First-principles data

LDA predicts that SrAu2Zn2 in #129 (remark: doubtful: it includes the strain energy of another functional's geometry) has a formation energy of -0.46 eV/atom. MACE-MPA-0 (machine-learned potential) gives Ag_Pd in ZrPd2Au in #139 (1 in 16) a substitution energy of 1.10 eV.